Q: What does r2SCAN+rVV10 on rev-vdW-DF2 geometries give for an ordered monolayer of the thiol C18H38S (R-SH → RS* + ½ H2, R = octadecyl) on clean β-Mo₂N-structure W₂N(001), tetragonal phase (molecules packed at 5.46 per nm², 1 to a cell) (remark: not checked against measurements; the uncoated surface has a lower, rebuilt form)?
A: The energy of reaction per attached molecule starting from the unfunctionalised substrate and the gas (negative if downhill) is -3.82 eV.